Simulation summary

At the r2SCAN level, a vacant O site with 2 additional H near the a-SiO2/a-InGaZnO4 interface (model #2) (2.3 Å into the a-InGaZnO4 from interface 1) (remark: one site in one model; the defect moves or rebonds away from this site; an unsure charge correction; a lower structure may be missing; not checked against measurements) shows an E_bind(2 H) referenced to free atoms, positive for binding, q = +2 for both initial and final states of 4.35 eV.

According to r2SCAN, complex of one oxygen vacancy and 2 hydrogen atoms near the a-Al2O3/a-In3GaZn2O8 interface (6.7 Å into the a-In3GaZn2O8 from interface 2) (remark: one site in one model; the defect moves or rebonds away from this site; a lower structure may be missing; the passivant doesn't stay bonded at the defect; an unsure charge correction; not checked against measurements) has a total energy gain from adding 2 free H atoms, with the Fermi level at the top of the valence band of amorphous In3GaZn2O8 of 8.10 eV, a −ΔE for the capture of 2 free H atoms, E_F at midgap of a-In3GaZn2O8 of 6.92 eV and an energy released on binding 2 free H atoms, for E_F = E_CBM of amorphous In3GaZn2O8 of 5.73 eV.

At the HSE06 level, complex of one oxygen vacancy and 2 hydrogen atoms near the a-Al2O3/a-InGaZnO4 interface (2.5 Å into the a-InGaZnO4 from interface 2) (remark: one site in one model; includes a wider rearrangement of the stack; not checked against measurements) shows an energy released on binding 2 free H atoms, for E_F = E_CBM of amorphous InGaZnO4 of 5.45 eV.

At the HISS level, an O vacancy with added 2 H near the interface of amorphous HfO2 on amorphous InGaZn4O7 (1.8 Å into the amorphous InGaZn4O7 from interface 1) (remark: one site in one model; a lower structure may be missing; the passivant doesn't stay bonded at the defect; not checked against measurements) shows a total energy gain from adding 2 free H atoms, with the Fermi level at the top of the valence band of amorphous InGaZn4O7 of 11.76 eV, a −ΔE for the capture of 2 free H atoms, E_F at midgap of a-InGaZn4O7 of 8.36 eV and an energy released on binding 2 free H atoms, for E_F = E_CBM of amorphous InGaZn4O7 of 4.97 eV.

At the r2SCAN level, complex of one oxygen vacancy and 2 hydrogen atoms near the a-HfO2/a-In3GaZn2O8 interface (2.9 Å into the a-In3GaZn2O8 from interface 1) (remark: one site in one model; includes a wider rearrangement of the stack; a lower structure may be missing; the passivant doesn't stay bonded at the defect; not checked against measurements) shows a total energy gain from adding 2 free H atoms, with the Fermi level at the top of the valence band of amorphous In3GaZn2O8 of 7.40 eV and a −ΔE for the capture of 2 free H atoms, E_F at midgap of a-In3GaZn2O8 of 6.22 eV.

At the r2SCAN level, a V_Zn + 2H complex near the amorphous Al2O3/amorphous InGaZn4O7 interface (2.4 Å into the a-InGaZn4O7 from interface 1) (remark: one site in one model; includes a wider rearrangement of the stack; not checked against measurements) shows an E_bind(2 H) referenced to free atoms, positive for binding, q = 0 for both initial and final states of 10.50 eV, a total energy gain from adding 2 free H atoms, with the Fermi level at the top of the valence band of amorphous InGaZn4O7 of 10.00 eV, a −ΔE for the capture of 2 free H atoms, E_F at midgap of a-InGaZn4O7 of 8.68 eV and an energy released on binding 2 free H atoms, for E_F = E_CBM of amorphous InGaZn4O7 of 7.36 eV.

At the r2SCAN level, an O vacancy with added 2 H near the interface of HfO2 on Si(001) (0.3 Å into the amorphous HfO2 from interface 1, the upper (001) face of Si against HfO2) (remark: one site in one model; a lower structure may be missing; the passivant doesn't stay bonded at the defect; its depth differs with its charge; not checked against measurements) shows an E_bind(2 H) referenced to free atoms, positive for binding, q = +2 for both initial and final states of 6.57 eV.

According to HISS, an O vacancy with added 2 H near the interface of amorphous Al2O3 on β-Ga2O3(-201) (1.1 Å into the a-Al2O3 from interface 1) (remark: one site in one model; includes a wider rearrangement of the stack; not checked against measurements) has a binding energy (positive if bound) relative to 2 free H atoms (Fermi level at the CBM of β-Ga2O3) of 3.33 eV.